Formula  Symmetry  Case  Functional  Remark  Calculated band gap Eg [eV]  experiment
stannite CuZn2InS4  #121  +0.8% uniaxial strain along [110]  SCAN  -  1.12  -
SnSi3  Pmmn  -  CAM-B3LYP  -  3.44  -
CdBeSSe  #115  -  GW (G₀W₀@r2SCAN)  -  3.01  -
NbN  Pm-3m  -  r²SCAN  -  0.00  NbN (δ, cubic, Fm-3m): band gap 0 eV (a metal, no gap)
Cu2Ga2Sn  P-3m1  -  r²SCAN  -  0.00  -
Zr3V2Zn  #123  -  LDA (VWN)  not the ground state; doubtful  0.00  -
AlB2N3  #44  at 2 GPa  PBEsol+D3  -  2.97  -
Pb2NiF6  #147  -  HSE06  -  5.47  -
Cu2CdPbS2Se2  #42  -  PBEsol  -  0.00  -
ZrTi2N  Cmmm  on the lattice of ZrTi2O  HSE06  -  0.00  -
PbGe2Si2  R3m  -  HSE06  -  0.00  -
SrMgO2  #129  on the lattice of BaMgO2  DD-PBE0  -  5.23  -